Calculated properties

r2SCAN+rVV10 predicts that CaSnS3 [C2/c] has a net magnetic moment of 0.00 μB/atom. r2SCAN gives O$_{9}$Si$_{2}$V$_{2}$ [Cm, #8] a net magnetic moment of 0.00 μB/atom. r2SCAN predicts that Ba2Sc2Cu13 [R3m] has a net magnetic moment of 0.00 μB/atom. r2SCAN predicts that IrPt$_{2}$Re [P6$_{3}$/mmc, #194] has a net magnetic moment of 0.00 μB/atom. r2SCAN+D4 gives GeS [P1] a net magnetic moment of 0.00 μB/atom. r2SCAN predicts that LiBeP [P4/nmm] has a net magnetic moment of 0.00 μB/atom. r2SCAN gives HfRh3B4 [P63/m] a net magnetic moment of 0.00 μB/atom. r2SCAN+rVV10 predicts that strontium disulfide (SrS$_{2}$) [I4/mcm, #140] has a net magnetic moment of 0.00 μB/atom. r2SCAN+rVV10 predicts that LiSc2Po2Te2 [P-3m1] has a net magnetic moment of 0.00 μB/atom. r2SCAN+rVV10 predicts that Cs$_{2}$O$_{3}$Sn$_{2}$ [Pmn2$_{1}$, #31] has a net magnetic moment of 0.00 μB/atom. r2SCAN+rVV10 predicts that beryllium hydroxide (Be(OH)$_{2}$) [Aea2, #41] has a net magnetic moment of 0.00 μB/atom. r2SCAN predicts that magnesium selenite (MgSeO$_{3}$) [Pnma, #62] has a net magnetic moment of 0.00 μB/atom.